r2SCAN meta-GGA predicts that Mg4Zn3Ga4 (space group P2/m) has a width of the photon-energy range with hyperbolic dispersion of 0.00 eV and an interband ε_2 averaged over 800–2500 nm of 43.
r2SCAN meta-GGA predicts that Pd2Au3Sn2 (space group C2/m) has a width of the photon-energy range with hyperbolic dispersion of 0.00 eV and an interband ε_2 averaged over 800–2500 nm of 55.